We ran PBE+U on Cs2InNiF6 (Fm-3m) and found that its length of lattice vector a is 8.889 Å.